Computed values

reduced-density amorphous InGaZnO₄ (ρ = 4.75 g cm⁻³), O atom (bonded to 2 Ga and 1 Zn; 3.14 Å from the defect) at an O vacancy (charge 0; the missing O was bonded to 1 In, 1 Ga and 1 Zn; nearest metals In at 1.5 Å, Zn at 1.7 Å, Ga at 2.7 Å, Zn at 2.9 Å and Zn at 3.5 Å); DFT-r2SCAN (remark: such values missed their lab check; a learned potential made the glass; includes a lasting rearrangement of the glass); C_Q(¹⁷O): 4.64 MHz; EFG asymmetry parameter η: 0.44